Calculated properties

SiBi₄Se₇ [P3̄m1, no. 164] | rVV10 (remark: without LO-TO splitting) | highest Γ-point phonon frequency: 221 cm⁻¹
C₁₄H₁₆Cu₂N₈S₄ [P1̄, no. 2], 1 GPa | CHGNet 0.3.0+D3(BJ) (machine-learned potential) (remark: without LO-TO splitting) | highest Γ-point phonon frequency: 3305 cm⁻¹
ScPdNiGa [P63mc] | PET-OMat-S (machine-learned potential) (remark: without LO-TO splitting) | highest Γ-point phonon frequency: 224 cm⁻¹
MgPb₃Se₄ [P4̄3m, no. 215] | r2SCAN (remark: without LO-TO splitting) | highest Γ-point phonon frequency: 232 cm⁻¹
AgIrPt₄Al₈ [P2/m, no. 10] | PET-OMat-S (machine-learned potential) (remark: without LO-TO splitting) | highest Γ-point phonon frequency: 383 cm⁻¹
In₅Sb₃S₃ [Pmm2, no. 25] | PET-OMAD-S (machine-learned potential) (remark: without LO-TO splitting) | highest Γ-point phonon frequency: 356 cm⁻¹
Sr₂InBi₅ [Cmmm, no. 65] | PET-MAD-S 1.6 (machine-learned potential) (remark: without LO-TO splitting) | highest Γ-point phonon frequency: 120 cm⁻¹
MgSn₂P₂ [R3̄m, no. 166] | PET-MAD-S 1.6 (machine-learned potential) (remark: without LO-TO splitting) | highest Γ-point phonon frequency: 288 cm⁻¹
Ag5S2Cl [C2/m] | PBEsol (remark: without LO-TO splitting) | highest Γ-point phonon frequency: 285 cm⁻¹
Ba2AuO2I [R-3m] | MACE-MPA-0 (machine-learned potential) (remark: without LO-TO splitting) | highest Γ-point phonon frequency: 536 cm⁻¹
Zn2SbMn3O8 [R-3m] | PET-OMat-S (machine-learned potential) (remark: not the ground state; without LO-TO splitting) | highest Γ-point phonon frequency: 592 cm⁻¹
InScO₃ [R3m, no. 160] | SevenNet-l3i5+D3(BJ) (machine-learned potential) (remark: without LO-TO splitting) | highest Γ-point phonon frequency: 574 cm⁻¹
CrRuCo4Al2 [R-3m] | PBEsol (remark: without LO-TO splitting) | highest Γ-point phonon frequency: 351 cm⁻¹
Cr₂P₂O₇ (chromium(II) pyrophosphate) [P2₁/c, no. 14] | PET-OMat-S (machine-learned potential) (remark: without LO-TO splitting) | highest Γ-point phonon frequency: 1155 cm⁻¹
C18H14O2S2 [P-1], at 2 GPa | r²SCAN+D3(BJ) (remark: without LO-TO splitting) | highest Γ-point phonon frequency: 3223 cm⁻¹
tetragonal Heusler MnRh₂Sb | PBEsol (remark: without LO-TO splitting) | highest Γ-point phonon frequency: 215 cm⁻¹
NbRh₂Co [Ama2, no. 40] | HSE06 (remark: without LO-TO splitting) | highest Γ-point phonon frequency: 271 cm⁻¹
Ca₅Pt₂Sn [I4/mcm, no. 140] | SevenNet-l3i5 (machine-learned potential) (remark: without LO-TO splitting) | highest Γ-point phonon frequency: 194 cm⁻¹
SbP₃N₄ [Cm, no. 8] | PET-OMat-S (machine-learned potential) (remark: without LO-TO splitting) | highest Γ-point phonon frequency: 1028 cm⁻¹
LaCu₃Al₂ [P6/mmm, no. 191] | HSE06 (remark: without LO-TO splitting) | highest Γ-point phonon frequency: 311 cm⁻¹
SnPbSSe [P2/m, no. 10] | MACE-MPA-0 (machine-learned potential) (remark: without LO-TO splitting) | highest Γ-point phonon frequency: 196 cm⁻¹
UCo₂In [Fm3̄m, no. 225] | PBEsol (remark: without LO-TO splitting) | highest Γ-point phonon frequency: 172 cm⁻¹
Cd₂ZnGe₂O₇ [P4̄2₁m, no. 113] | MACE-MPA-0 (machine-learned potential) (remark: without LO-TO splitting) | highest Γ-point phonon frequency: 753 cm⁻¹
Pd₅Ni [P6̄2m, no. 189] | PBEsol (remark: without LO-TO splitting) | highest Γ-point phonon frequency: 231 cm⁻¹
Cs2CuBrCl6 [I4/mmm] | PBEsol (remark: without LO-TO splitting) | highest Γ-point phonon frequency: 371 cm⁻¹
Li₂KAsI₆ [R3̄, no. 148] | MACE-MPA-0 (machine-learned potential) (remark: without LO-TO splitting) | highest Γ-point phonon frequency: 228 cm⁻¹
Ru₄PtGa₅ [P4/mmm, no. 123] | PET-MAD-S 1.6 (machine-learned potential) (remark: without LO-TO splitting) | highest Γ-point phonon frequency: 233 cm⁻¹
Ti3NiTe6 [R-3] | HSE06 (remark: without LO-TO splitting) | highest Γ-point phonon frequency: 278 cm⁻¹
Ba2FePbO6 [Fm-3m] | PBEsol (remark: not the ground state; without LO-TO splitting) | highest Γ-point phonon frequency: 555 cm⁻¹
ScNb₃C₂P₂ [P3m1, no. 156] | MACE-MPA-0 (machine-learned potential) (remark: without LO-TO splitting) | highest Γ-point phonon frequency: 540 cm⁻¹
RhCoAl₂ [Fm3̄m, no. 225] | MACE-MPA-0 (machine-learned potential) (remark: without LO-TO splitting) | highest Γ-point phonon frequency: 330 cm⁻¹
LiAlSe2 [I4/mcm] | PET-MAD-S 1.6 (machine-learned potential) (remark: without LO-TO splitting) | highest Γ-point phonon frequency: 421 cm⁻¹